## a-In-Zn-O (cation ratio In:Zn = 1:5), O atom (neighbours Zn at 1.97 Å (which has 5 O), Zn at 2.02 Å (4 O), Zn at 2.05 Å (4 O), Zn at 2.15 Å (5 O)), melt-quench model no. 3, without defects, 1 eV smearing, energy calibration from the experimental ZnO peak position
r2SCAN with half a core hole results
remark: such values missed their lab check; a learned potential made the glass
onset of the O K-edge absorption (where the cross-section reaches 0.25 Mb): 531.36 eV
centroid of the O K-edge absorption (over 528 to 548 eV): 538.78 eV
peak energy of the O K-edge absorption (1st of 4 peaks): 533.9 eV
peak energy of the O K-edge absorption (2nd of 4 peaks): 536.4 eV
peak energy of the O K-edge absorption (3rd of 4 peaks): 539.1 eV
peak energy of the O K-edge absorption (4th of 4 peaks): 541.3 eV